DFT results

When S_Al at the Σ5 (210)[001] STGB of CsCl-type NiAl (one impurity atom per 0.73 nm²) is calculated with r2SCAN meta-GGA (remark: not checked against measurements; the host has moments that may be an artifact), the Rice-Wang change in the work of separation per solute atom (negative if embrittling) (solute at its most stable site on either fracture surface) is -2.05 eV, the change in the work of separation per area (solute at its most stable site on either fracture surface) is -0.45 J/m² and the free-surface segregation energy from a substitutional site in bulk NiAl (negative if bound) (solute at its most stable site on either fracture surface) is -3.95 eV.
We ran r²SCAN on HSE06 geometries on C on Si's site next to interstitial N in diamond cubic Si (Fd-3m) (charge 0, spin 1/2, about C1 symmetry, nucleus: Si with 1 N at 1.73 Å, 1 C at 1.91 Å and 1 Si at 2.37 Å, with the most spin) (remark: the isotropic part lacks core polarization) and found that its isotropic ²⁹Si hyperfine coupling a is -270 MHz and its axial ²⁹Si hyperfine coupling b (A∥ = a + 2b) is -47.4 MHz.
We ran ωB97M-V//ωB97X-D3(BJ) on the gas-phase dissociation OEt⁻ → C2H5⁻ + O (parent molecule: ethoxyl radical) (remark: not checked against measurements) and found that its dissociation energy at 0 K is 5.82 eV.
When an Au dopant on an Al site (Au(Al)) in α-Al2O3 (charge +2, atom: Au with 6 O at 1.98 to 2.00 Å, part of the defect) is calculated with PBEsol ΔSCF on r²SCAN geometries (remark: such values missed their lab check, which had only other elements; the frozen core may make Au's shifts too large; less sure, as charge may have moved towards the hole), the core-level Au 4f binding-energy shift (relative to Au on Al's site at charge -2) is 7.43 eV.
When SiO2 (P3121) (α-quartz structure, uniaxial strain perpendicular to the (0001) plane, in-plane lattice parameters fixed) is calculated with r2SCAN meta-GGA, the lowest phonon frequency (over a small supercell's wavevectors without the translations, negative if imaginary, at 39% tensile strain) is 3.16 THz.
We ran HSE06 (partly with r²SCAN force constants) + T-matrix and Boltzmann transport on Sb on P's site in zinc-blende AlP (F-43m) (neutral) (remark: the same calculation in r2SCAN missed its lab check) and found that its threshold defect concentration (lowering the lattice thermal conductivity at 300 K by 10%) is 2.8e+18 cm⁻³ and its threshold defect concentration (lowering the lattice thermal conductivity at 300 K by 50%) is 6.6e+19 cm⁻³.
We ran r²SCAN + transition-state theory on oxygen vacancy (V_O) in amorphous indium gallium zinc oxide with In:Ga:Zn = 5:1:3 (168-atom model no. 6) (remark: a learned potential made the glass; not checked against measurements) and found that its log10 of the defect's diffusivity in cm²/s (charge +2, at 100 °C) is -14.7, its log10 of the defect's diffusivity in cm²/s (charge +2, at 200 °C) is -11.9, its log10 of the defect's diffusivity in cm²/s (charge +2, at 300 °C) is -10.0 and its log10 of the defect's diffusivity in cm²/s (charge +2, at 400 °C) is -8.8.
When aqueous [SiF4(H2O)2] (octahedral, singlet) is calculated with ωB97M-V/SMD//B3LYP-D4 with no outer waters, the intrinsic atomic orbital charge on Si is 2.03 e, the mean intrinsic atomic orbital charge per F ligand is -0.63 e, the mean intrinsic atomic orbital charge per water ligand is 0.24 e and the intrinsic atomic orbital charge on the most positive H is 0.455 e.
We ran r²SCAN + T-matrix and Boltzmann transport on a P dopant on a Si site (P(Si)) in beta-Si3N4 (q = -1, P relaxed off-site to a vacancy–interstitial-like geometry, no electron–phonon scattering, defect density 1e20 cm⁻³) (remark: this method missed its lab check on dopants that give free carriers; the defect's scattering is probably a little low; this method makes the pure crystal's conductivity far too high) and found that its mean phonon-defect scattering rate (2 THz) is 0.55 ns⁻¹, its mean phonon-defect scattering rate (3 THz) is 6.8 ns⁻¹, its mean phonon-defect scattering rate (4 THz) is 9.5 ns⁻¹, its mean phonon-defect scattering rate (6 THz) is 120 ns⁻¹, its mean phonon-defect scattering rate (8 THz) is 140 ns⁻¹ and its mean phonon-defect scattering rate (12 THz) is 130 ns⁻¹.
We ran DD-RSH-CAM on As on Ta's site in Ta3N5 (Cmcm) (on the 8f site with 6 N neighbours at a mean 2.09 Å) and found that its transition level above valence band (+4/+3) is 0.72 eV and its transition level below conduction band (+4/+3) is 1.58 eV.
When a Te dopant on an O site (Te(O)) in monoclinic ZrO2 (most stable geometry for each charge state) is calculated with HSE06 hybrid DFT (remark: not checked against measurements), the lowest principal value of the elastic dipole (positive if it expands the crystal) (charge +2, Fermi level at the valence band top) is 20.6 eV, the middle principal value of the elastic dipole (positive if it expands the crystal) (charge +2, Fermi level at the valence band top) is 22.1 eV and the highest principal value of the elastic dipole (positive if it expands the crystal) (charge +2, Fermi level at the valence band top) is 28.0 eV.
When a superlattice of alternating rutile TiO2 and ZrO2 layers in the (110) orientation (alternating layers 1 and 3 cation planes thick, no external stress, space group Pm, ideal rutile setting with a ≤ b) is calculated with DFT (PBEsol) (remark: the same calculation in r2SCAN+rVV10 missed its lab check; the cell is polar, so this may be a frozen ferroelectric's response; undoped rutile TiO2 comes out much too soft), the soft-mode frequency along a is 166 cm-1, the soft-mode frequency along b is 166 cm-1, the soft-mode frequency along c is 257 cm-1, the soft-mode share of the ionic permittivity along a is 0.23, the soft-mode share of the ionic permittivity along b is 0.23 and the soft-mode share of the ionic permittivity along c is 0.11.
We ran LAK ΔSCF on r²SCAN geometries on an In atom (neighbours O at 2.06, 2.08, 2.09, 2.23 and 2.24 Å; nearest metal Zn at 3.21 Å; 2.33 Å from the defect) at an O vacancy (charge +2; the missing O was bonded to 2 In, 1 Ga and 1 Zn; nearest metals Ga at 2.3 Å, In at 2.3 Å, In at 2.5 Å, Zn at 2.7 Å and In at 3.6 Å) in amorphous In-Ga-Zn oxide (In:Ga:Zn = 4:1:1) (remark: not checked against measurements; a learned potential made the glass; includes a lasting rearrangement of the glass; without the cell's charged background, about 0.2 eV higher per unit of positive charge) and found that its core-level In 3d binding-energy shift (relative to its element's mean in the defect-free film) is 0.03 eV.
When an O atom (bonded to 1 In and 2 Ga at 1.81 to 2.06 Å) in amorphous InGaZnO4 quenched at 3 K/ps (defect-free, melt-quenched sample 2) is calculated with LAK on r²SCAN geometries (remark: such values missed their lab check; a learned potential made the glass), the quadrupole coupling C_Q of ¹⁷O is 4.50 MHz.
When an isolated neutral C–V atom pair (spin-polarized (unrestricted), lowest state found) is calculated with scalar-relativistic Hartree-Fock (remark: unlike r2SCAN's), the net number of unpaired spins (0.4 Å apart) is 3, the net number of unpaired spins (0.45 Å apart) is 3, the net number of unpaired spins (1 Å apart) is 3 and the net number of unpaired spins (1.4 Å apart) is 3.
When [In(HO2)3(H2O)3] in water (octahedral, singlet, ligand bound by 3 O, protonated at O ×3; ligand, in any protonation state: peroxide) is calculated with ωB97M-V/SMD//B3LYP-D4 with no outer waters, the HOMO energy is -9.270 eV, the LUMO energy (may be a diffuse state) is 0.376 eV, the continuum solvation energy is -202.8 kJ/mol and the dipole moment is 10.91 D.
When the gas-phase reaction V(NEtMe)4 + NH3 → V(NH2)(NEtMe)3 + HNEtMe is calculated with r²SCAN-D4//PBE0-D3(BJ) (remark: not checked against measurements), the reaction enthalpy at 298 K is 17.1 kJ/mol.
We ran HSE06 hybrid DFT on a Cr dopant on a Zn site (Cr(Zn)) in ZnO (charge +2, spin 1, about C3v symmetry, nucleus: Zn with 4 O at 1.93 to 2.13 Å, 3.27 Å from the atom with the most spin, mean of 3 alike) (remark: the isotropic part lacks core polarization) and found that its isotropic ⁶⁷Zn hyperfine coupling a is 1.90 MHz and its axial ⁶⁷Zn hyperfine coupling b (A∥ = a + 2b) is 0.26 MHz.
We ran PBE0-D3(BJ)//ωB97X-D3(BJ) on the gas-phase dissociative ionization e⁻ + PdCp → Pd⁺ + Cp + 2 e⁻ (remark: not checked against measurements; a structure keeps a stray imaginary mode) and found that its thermochemical threshold energy at 0 K is 10.15 eV.
We ran DFT-LDA on brookite TiO2 alloyed with Ge on the Ti sublattice (7 Ge per 8 formula units) (one quasi-random structure, cell and atomic positions fully optimized) (remark: the same calculation in r2SCAN+rVV10 missed its lab check; these methods wrongly put other TiO2 phases below rutile; the brookite cell's phonons weren't tested) and found that its energy relative to the rutile phase is 146.2 meV per formula unit.
When diffusion of interstitial F in AlCo (Pm-3m) is calculated with r2SCAN meta-GGA (remark: not checked against measurements; run without spin, though r2SCAN would give the crystal moments), the migration barrier for diffusion in three dimensions (without zero-point energy) is 0.22 eV and the migration barrier for diffusion in three dimensions (with zero-point energy) is 0.20 eV.
When gaseous YEtCl (name: chloro(ethyl)yttrium) is calculated with ωB97M-V//ωB97X-D3(BJ) (remark: not checked against measurements), the adiabatic ionization energy (the cation is rearranged) is 5.67 eV.
When CH2NCH2 on β-Mo2N(001) with both Mo and N atoms in the terminating layer is calculated with rev-vdW-DF2 (remark: this method missed its lab check; the program warned about an electronic state), the formation energy (against CH4(g), NH3(g) and H2(g)) is 0.93 eV.
We ran optB88-vdW//r²SCAN+rVV10 on the reaction aniline → C6H6N* + H* (by C-H scission, with the H going to the surface's N) on bare TiN(100) (1.16 nm² cell) (remark: not checked against measurements) and found that its reaction energy (from the separated reactants to the adsorbed products) is 0.09 eV.
When Pca21-phase HfO2 doped with 12.5% Al and 6.25% Ge (cation-site basis) and containing 3.12% compensating O vacancies (O-site basis) (σ = 0, Hf26Al4Ge2O62 SQS (one configuration), monodomain, direction 1 = longest axis, direction 3 = +P defined from the fluorite structure) is calculated with r2SCAN meta-GGA (remark: not checked against measurements; the polar phase is strongly distorted), the elastic constant C11 is 262 GPa, the elastic constant C22 is 371 GPa, the elastic constant C33 is 371 GPa, the elastic constant C23 is 131 GPa, the elastic constant C13 is 82 GPa and the elastic constant C12 is 115 GPa.
We ran r²SCAN+rVV10//rev-vdW-DF2 on the reaction step from MoOCl4* and BH2* to MoOCl3* and BH2Cl* on the Mo(110) facet (remark: this method puts whole depositions too far uphill) and found that its reaction energy (each species adsorbed separately) is -0.06 eV.
When an O atom (neighbours In at 2.06 Å (which has 5 O), In at 2.08 Å (6 O), In at 2.13 Å (5 O)) in non-crystalline In–Ga–Zn oxide with [In]:[Ga]:[Zn] = 10:1:1 (quenched sample no. 1, free of defects, convolved with a 1 eV broadening function, energies calibrated on the observed peak of ZnO) is calculated with r²SCAN with half a core hole (remark: such values missed their lab check; a learned potential made the glass), the onset of the O K-edge absorption (where the cross-section reaches 0.25 Mb) is 531.34 eV, the centroid of the O K-edge absorption (over 528 to 548 eV) is 538.72 eV, the peak energy of the O K-edge absorption (1st of 3 peaks) is 533.4 eV, the peak energy of the O K-edge absorption (2nd of 3 peaks) is 538.5 eV and the peak energy of the O K-edge absorption (3rd of 3 peaks) is 543.7 eV.
We ran r²SCAN+rVV10 on the etch reaction LaF3(s) + 3 C2H6(g) → La(C2H5)3(g) + 3 HF(g) of LaF3(s) (P-3c1) and found that its overall reaction energy per atom removed is 12.91 eV.
We ran PBEsol ΔSCF on r²SCAN+rVV10 geometries on a surface O atom (bonded to 2 Hf, and to O of the adsorbate; 2.2 Å below the adsorbate-free surface's top heavy atom) beside adsorbed atomic O on amorphous HfO2 with a surface OH density of 6.7 nm⁻² (surface concentration Γ = 0.84 nm⁻²) (remark: its lab check passed, but had no case like this; one small patch, and a learned potential made the glass; a bond of the surface opens; less sure, as electrons probably drifted into a level that the hole pulls down) and found that its core-level O 1s binding energy (from the vacuum level of the adsorbate-free surface, calibrated to one measured line) is 536.44 eV and its core-level O 1s binding-energy shift (relative to the substrate's own line) is 1.93 eV.
We ran r²SCAN on r²SCAN+rVV10 geometries on one H2O molecule in amorphous SiOCN with 11% H (modelled as Si40O40N18C10H14) (at one cell's lowest site, centred 1.89 Å from the nearest atom of the undisturbed glass, closest contact O to H 1.82 Å) (remark: not checked against measurements; the glass is a bond-switching model; for the intact gas, which may also react with the glass) and found that its solution energy (from the free gas, negative if bound) is -0.47 eV.
We ran PBEsol + defect scattering theory on off-center H on the Si site in RuSi (Pm-3m) (remark: not checked against measurements; may not be converged with the cell's size) and found that its residual resistivity in the dilute limit is 6.24 μΩ cm per at.%.
When a C atom (bonded to H and 2 C; C-C 1.36 to 1.47 Å; one of 2 alike) of intact adsorbed MgCp2 on (2×2)-O_fcc/Ir(111) at θ_O = 0.25 (surface concentration Γ = 0.98 nm⁻²) is calculated with r²SCAN+rVV10 (remark: partly dissociated, with a bond stretched by over 18%), the bond length C-H is 1.08 Å and the height above the adsorbate-free surface's top heavy atom is 1.7 Å.